Simulation summary

Formula	Case	Functional	Remark	Result
cyclic surface species [C(CH2CH3)(SiI2)CHCHCHCH] on the Si termination of NiSi2(111)	-	optB88-vdW//rev-vdW-DF2	the same calculation in rev-vdW-DF2 missed its lab check	formation energy with CH4(g), SiH4(g), HI(g) and H2(g) as reference species 3.93 eV
CH3CHCH adsorbed on the (110) facet of tetragonal-phase MoSi2 terminated by molybdenum and silicon	-	RPBE//rev-vdW-DF2	the same calculation in rev-vdW-DF2 missed its lab check	ΔE_form (ref. CH4(g) and H2(g)) 3.07 eV
Cl at an interstitial site in amorphous In-Ga oxide (In:Ga = 1:5 at. ratio)	site where it sits as a chloride ion in charge state -1, Cl bonded to two Ga atoms at 2.33 and 2.67 Å, EF at the CBM, relative to ½Cl2	HISS	a learned potential made the glass; not checked against measurements; one site in one model	formation energy in charge state -1 -1.56 eV
RuO(hfac) on Ru(0001)	hfac: hexafluoroacetylacetonate	r2SCAN+rVV10//rev-vdW-DF2	the same calculation in rev-vdW-DF2 missed its lab check	formation energy referenced to solid Ru and gas-phase H2O, CH4, HF and H2 9.01 eV
CH3CH2CH2C adsorbed on the Mo(110) surface	-	r2SCAN+rVV10//rev-vdW-DF2	the same calculation in rev-vdW-DF2 missed its lab check	ΔE_form (ref. CH4(g) and H2(g)) 1.96 eV
CH3CH adsorbed on Co(0001)	-	optB88-vdW//rev-vdW-DF2	the same calculation in rev-vdW-DF2 missed its lab check	ΔE_form (ref. CH4(g) and H2(g)) 1.43 eV
N vacancy in the interfacial region of pseudomorphic Al0.5Ga0.5N on GaN(0001)	6.2 Å into the GaN from interface 2, the N face, (000-1), of GaN against Al0.5Ga0.5N, at a site bonded to 4 Ga, Fermi level at the VBM of GaN, against N2 molecules	r2SCAN	one site in one model; not checked against measurements	defect formation energy in charge state +3 2.04 eV; defect formation energy in charge state +2 1.95 eV; defect formation energy in charge state +1 1.83 eV; defect formation energy in charge state 0 4.27 eV; defect formation energy in charge state -1 6.87 eV
interstitial O in amorphous InGaZnO4 of low density (5.53 g/cm³)	mean over sites, Fermi level at the conduction band minimum, against ½O2	DD-PBE0	a learned potential made the glass; not checked against measurements, and a related check on crystals missed	formation energy in charge state 0 0.95 eV; formation energy in charge state -2 -2.12 eV